At the PBEsol ΔSCF on HSE06 geometries level, an added Al atom (bonded to 3 C at 1.91 to 1.92 Å; 3.5 Å into the 4H-SiC from the interface at the Si face (0001) of 4H-SiC) at Al on Si's site with added H (charge 0; 1.5 Å into the 4H-SiC from the interface at the Si face (0001) of 4H-SiC) in a stack of nitrided 4H-SiC/SiO$_2$ stack with (0001) and (000-1) interfaces (remark: atoms' shifts narrowly missed their lab check; one small model of the interface) shows a core-level Al 2p binding energy (from the valence band maximum of 4H-SiC, calibrated to one measured line) of 72.66 eV.